## Pca2_1 HfO₂ (001) slab in vacuum (6 cation layers), polar axis c, 1×2 cell, with 2 × (OH⁻ added on the positive face and H⁺ added on the negative face), doped with 1 Al for Hf and 1 interstitial H per 52 Å² cell, dopants in the middle layers
r²SCAN+rVV10 results
remark: not checked against measurements
solution energy (corundum and H₂O consumed, monoclinic HfO₂ formed): 0.581 eV per Al